DFT results

Formula; Case; Method; Remark; Excess specific resistance relative to the clean boundary [fΩ m²]; RA [fΩ m²]; Mean electron reflectivity seen from the (1 5̄ 5) grain [%]; Mean electron reflectivity seen from the (7̄ 1̄ 1) grain [%]; Landauer G/A [×10¹⁵ S/m²]
C at the asymmetric 61.9° grain boundary (1 -5 5)/(-7 -1 1) (Σ17) in bcc Mo; lowest arrangement found, 5.64 solute atoms per nm²; PBEsol + Landauer transport; "the same calculation in r2SCAN missed its lab check on pure metals' clean boundaries; a lower structure may exist"; 0.336; 1.24; 59.6; 61.6; 0.4904